Simulation summary

At the r²SCAN level, the Si₄TiZr (010) surface (space group Amm2) (d_slab = 7.2 Å) shows an E_surf of 2.02 J/m².

At the PBE level, the (010) surface of TaNbGa6 (space group C2/m) (7.7 Å film) shows an E_surf of 1.44 J/m².

According to PBEsol, the (110) surface of CoCuAl2 (space group P4/mmm) (8.2 Å film) (remark: doubtful: it includes the strain energy of another functional's geometry) has an E_surf of 1.81 J/m².

At the RPBE level, the (010) surface of In2AlP3 (space group Imm2) (6.1 Å film) (remark: doubtful: it includes the strain energy of another functional's geometry) shows an E_surf of 0.57 J/m².

According to PET-OMat-S (machine-learned potential), the hcp rhodium (101̄1) surface (space group P6₃/mmc) (d_slab = 10.3 Å) has an E_surf of 2.12 J/m².

According to PBEsol, a (010)-oriented surface of gold(III) oxide (Au₂O₃) (space group Fdd2) (d_slab = 9.6 Å) has an E_surf of 1.28 J/m².

According to PBEsol, the GeNiTi (010) surface (space group Pnma) (d_slab = 3.7 Å) has an E_surf of 2.11 J/m².

At the PBEsol level, a (010)-oriented surface of barium selenite (BaSeO₃) (space group P2₁/m) (d_slab = 5.6 Å) shows an E_surf of 0.45 J/m².

According to LDA, the (001) surface of ZrOS (space group P213) (11.4 Å film) (remark: doubtful: it includes the strain energy of another functional's geometry) has an E_surf of 1.71 J/m².

At the PBEsol level, a (001)-oriented surface of iron monoboride (FeB) (space group Pnma) (d_slab = 5.9 Å) shows an E_surf of 3.28 J/m².

According to PBEsol, a (010)-oriented surface of iron arsenic sulfide (FeAsS) (space group P2₁/c) (d_slab = 14.0 Å) (remark: doubtful) has an E_surf of 1.50 J/m².

At the PBEsol level, the (100) surface of SrPd2Ge2 (space group I4/mmm) (8.7 Å film) shows an E_surf of 1.04 J/m².